Simulation summary

Q: What does r²SCAN (CP2K, on a learned potential's structure, mesh ang: 28, transmission mesh ang: 130) give for a Σ5(100) twist grain boundary in Cu with O at interstitial site 2?
A: The specific resistance is 0.51 fΩ m².

Task: estimate the LDA (CP2K, on a learned potential's structure, mesh ang: 28, transmission mesh ang: 130) result for a Σ5(310) grain boundary in Mo with C in hole 1 and C in hole 3 and S for its roomy atom and S for its tight atom, in a 3-fold cell.
Answer: specific resistance 1.245 fΩ m²

Q: What does r²SCAN (our DFT code, on a learned potential's structure) give for a Ru (20-21) grain boundary with O at interstitial site 1 and C at interstitial site 2?
A: The specific resistance is 0.774 fΩ m².

Task: estimate the r²SCAN (CP2K, on a learned potential's structure, f shell: True, mesh ang: 36, transmission mesh ang: 170) result for the Cl-segregated Σ5(310) boundary in W (interstitial position 1).
Answer: specific resistance 1.796 fΩ m²

Task: estimate the LDA (CP2K, on a learned potential's structure) result for the S-segregated Σ5(310) boundary in Cu (interstitial position 1).
Answer: specific resistance 0.856 fΩ m²

Task: estimate the LDA (CP2K, on a learned potential's structure, transmission mesh ang: 130) result for the Σ9(114) GB in Cu.
Answer: specific resistance 0.113 fΩ m²

Task: estimate the r²SCAN (CP2K, on a learned potential's structure, mesh ang: 28, transmission mesh ang: 130) result for a (10-11) grain boundary in Ru with C for its roomy atom.
Answer: specific resistance 0.85 fΩ m²

Q: What does LDA (CP2K, on a learned potential's structure) give for the Cu Σ5(210) grain boundary co-doped with one C atom in void 2 and one P atom in place of Cu at the roomy site?
A: The specific resistance is 0.712 fΩ m².

Q: What does LDA (CP2K, on a learned potential's structure) give for a Σ11(332) grain boundary in W with P in hole 2 and O in hole 3?
A: The specific resistance is 1.667 fΩ m².

Q: What does LDA (SIESTA, on a learned potential's structure, single-ζ) give for a (10-11) GB in Ru with interstitial O at site 1 and with C and S substituting for Ru at the expanded and compressed sites, respectively?
A: The specific resistance is 1.641 fΩ m².

Task: estimate the LDA (CP2K, on a learned potential's structure, mesh ang: 28, transmission mesh ang: 130) result for a (10-11) grain boundary in Ru with its roomy atom taken out and its tight atom taken out.
Answer: specific resistance 0.263 fΩ m²

Q: What does r²SCAN (CP2K, on a learned potential's structure, mesh ang: 28, transmission mesh ang: 130) give for a (11-23) grain boundary in Ru, second form, with S in hole 1?
A: The specific resistance is 0.694 fΩ m².

Q: What does LDA (CP2K, on a learned potential's structure, mesh ang: 28, transmission mesh ang: 130) give for a Σ = 11 (113) boundary in rhodium containing one C interstitial at position 1 and one H interstitial at position 2?
A: The specific resistance is 0.556 fΩ m².

Task: estimate the r²SCAN (our DFT code, on a learned potential's structure, lead ang: 32, mesh ang: 28, transmission mesh ang: 130) result for the vacancy-containing Σ3(111) Mo grain boundary (large-volume atomic site vacant).
Answer: specific resistance 0.759 fΩ m²

Q: What does r²SCAN (CP2K, on a learned potential's structure, mesh ang: 28, transmission mesh ang: 130) give for a Σ = 7 (123) boundary in Mo with O inserted into interstice 1?
A: The specific resistance is 1.104 fΩ m².

Task: estimate the r²SCAN (CP2K, on a learned potential's structure, mesh ang: 27, transmission mesh ang: 130) result for the Mo Σ17(530) GB with interstitial C at site 1.
Answer: specific resistance 0.754 fΩ m²

Task: estimate the r²SCAN (our DFT code, on a learned potential's structure, cutoff ev: 520, lead ang: 28, mesh ang: 34, transmission mesh ang: 130) result for a Σ3(112) grain boundary in Ir with O at interstitial site 1.
Answer: specific resistance 0.653 fΩ m²

Task: estimate the LDA (CP2K, on a learned potential's structure, grid ry: 600, mesh ang: 28, transmission mesh ang: 130) result for a Σ5(310) grain boundary in Mo with S in hole 1 and P in hole 2.
Answer: specific resistance 1.594 fΩ m²

Task: estimate the LDA (CP2K, on a learned potential's structure) result for a (20-23) grain boundary in ruthenium with oxygen occupying interstitial position 1.
Answer: specific resistance 0.714 fΩ m²

Q: What does r²SCAN (our DFT code, on a learned potential's structure, mesh ang: 28, transmission mesh ang: 130) give for a Σ3(112) grain boundary in W with P at interstitial site 1?
A: The specific resistance is 1.355 fΩ m².

Q: What does LDA (CP2K, on a learned potential's structure, mesh ang: 28, transmission mesh ang: 130) give for a Σ9(221) Cu grain boundary with S and C in interstitial positions 1 and 3 respectively, the Cu atom at the expanded site removed and the one at the compressed site replaced by S?
A: The specific resistance is 1.770 fΩ m².

Q: What does LDA (SIESTA, relaxed, basis: double-ζ polarised, mesh ang: 32, transmission mesh ang: 130) give for the S-segregated Σ5(210) boundary in Co (interstitial position 1)?
A: The specific resistance is 0.924 fΩ m².

Q: What does LDA (CP2K, on a learned potential's structure) give for the W Σ11(332) GB with co-segregated interstitial B (site 2), interstitial O (site 3) and substitutional Si (loose site)?
A: The specific resistance is 1.506 fΩ m².

Q: What does LDA (CP2K, on a learned potential's structure, grid ry: 600, mesh ang: 28, transmission mesh ang: 130) give for a Σ3(111) grain boundary in Mo with S at interstitial site 1?
A: The specific resistance is 1.065 fΩ m².

Task: estimate the r²SCAN (our DFT code, on a learned potential's structure, transmission mesh ang: 130) result for a Σ11(332) GB in Mo with interstitial C at site 3 and substitutional C and O at the expanded and compressed sites, respectively.
Answer: specific resistance 1.655 fΩ m²

Task: estimate the r²SCAN (our DFT code, on a learned potential's structure, lead ang: 30, transmission mesh ang: 180) result for a Σ17(530) grain boundary in Mo with S in hole 1 and O in hole 3.
Answer: specific resistance 1.280 fΩ m²

Q: What does LDA (CP2K, on a learned potential's structure) give for the Ir Σ19(331) GB with F substituting for Ir at the open site?
A: The specific resistance is 1.070 fΩ m².

Q: What does r²SCAN (CP2K, on a learned potential's structure, mesh ang: 28, transmission mesh ang: 130) give for a Σ11(113) grain boundary in Cu with C at interstitial site 1 (2-fold supercell)?
A: The specific resistance is 0.533 fΩ m².

Task: estimate the r²SCAN (CP2K, on a learned potential's structure, f shell: True, mesh ang: 36, transmission mesh ang: 180) result for a Σ3(111) grain boundary in W with F at interstitial site 1.
Answer: specific resistance 1.528 fΩ m²

Task: estimate the r²SCAN (CP2K, on a learned potential's structure) result for a (11-23) grain boundary in Ru with C in hole 1 and S in hole 2 and its roomy atom taken out.
Answer: specific resistance 0.695 fΩ m²

Q: What does r²SCAN (CP2K, on a learned potential's structure, mesh ang: 28, transmission mesh ang: 130) give for Rh Σ3(111) with substitutional P at one expanded GB site and substitutional Si at one compressed GB site in a cell of 2 times the boundary area?
A: The specific resistance is 1.166 fΩ m².

Task: estimate the r²SCAN (CP2K, on a learned potential's structure) result for a Σ13(320) grain boundary in Cu with C in hole 1 and O in hole 3 and C for its roomy atom.
Answer: specific resistance 1.684 fΩ m²